Calculated properties

r2SCAN gives the C11b MoSi2(110) / 11 atomic planes of N-terminated rock-salt TiN(111) / C11b MoSi2(110) junction (listed from the bottom up, matched at 3:7:3 surface cells, strained by up to 0.8%, each crystal's close-packed rows turned from the last one's by 19° then 19°) (remark: an idealized interface) a sum of net atomic Bader charges in the bottom MoSi2 per unit area of 10.7 e/nm², an electrons lost per unit area by the TiN (Bader analysis, negative if gained) of -21.4 e/nm² and a net Bader charge per unit area on the top MoSi2 of 10.7 e/nm².

r2SCAN gives the C11b MoSi2(110) / 4 atomic planes of bcc Mo(110) / C11b MoSi2(110) junction (listed from the bottom up, matched at 4:10:4 surface cells, strained by up to 0.9%, each crystal's close-packed rows turned from the last one's by 4° then 4°) (remark: an idealized interface) a sum of net atomic Bader charges in the bottom MoSi2 per unit area of -1.7 e/nm², a Bader charge transfer per unit area, Mo (positive when the Mo donates electrons) of 3.4 e/nm² and a net Bader charge per unit area on the top MoSi2 of -1.7 e/nm².